SnAg$_2$Te$_2$S [Cmc2$_1$] by r²SCAN+rVV10 → formation energy -0.2 eV/atom
CuBe2GaS4 [I-42m], (102) surface by r2SCAN → ionization potential 5.3 eV